[rev-vdW-DF2] Cl elimination from adsorbed Nb(CH3)3Cl2 to adsorbed Nb(CH3)3Cl on Si-terminated NbSi2(10-12) already carrying 7.8 Cl/nm², A = 1.53 nm² (remark: the layer has a lower arrangement that the search missed; the surface itself rearranges; the layer rearranges into a higher form than its reference, and a lower one may exist): Nb-Cl distance in the transition state (breaking bond) = 3.23 Å, magnitude of the transition state's imaginary frequency (rigid slab) = 110 cm-1, net Bader charge on the adsorbate in the transition state = -0.56 e, zero-point correction to the forward barrier = 0.03 eV